ordered In$_{0.4}$Sc$_{0.6}$N [R3m] by DFT-PBEsol => electron band mass 0.24 m_e
CdNa$_2$I$_4$ [Cmmm] by DFT (r2SCAN) (remark: doubtful) => electron band mass 0.58 m_e
SrMgZn2H8 [Cmmm] by DFT (r2SCAN) => electron band mass 0.32 m_e
RbLi2Sb [Amm2] by DFT-PBEsol => electron band mass 0.20 m_e
ordered MgSb$_{1.25}$As$_{0.75}$ [P1] by WC => electron band mass 0.45 m_e
PtSnS$_4$ [P-3m1] by r2SCAN+rVV10 => electron band mass 0.44 m_e
Li2InAlSe4 [I-42m] by r2SCAN+D3(BJ)-ATM => electron band mass 0.22 m_e
Sr4GeSI2 [P2/m] by r2SCAN+rVV10 (remark: doubtful: the gap is so narrow that the bands may be inverted) => electron band mass 0.33 m_e
Ga$_2$Zn$_2$O$_5$ [R3m] by DFT-PBEsol => electron band mass 0.19 m_e
RbAg2Cl3 [Immm] by DFT (LDA) => electron band mass 0.32 m_e
Tl3H2F [I4/mmm] by DFT (r2SCAN) => electron band mass 0.35 m_e
BAl$_3$P$_3$As [P3m1] by DFT (r2SCAN) => electron band mass 0.20 m_e
TiSi$_3$C$_4$ [P3m1] by GFN1-xTB (tight binding) => electron band mass 1.76 m_e
RbNa2Sc3Te6 [Cm] by DFT (LDA) (remark: doubtful) => electron band mass 0.63 m_e
Cu$_3$PSSe$_3$ [Cm] by r2SCAN+D4+SOC => electron band mass 0.37 m_e
CsYSTe [R3m] by DFT-PBEsol => electron band mass 0.46 m_e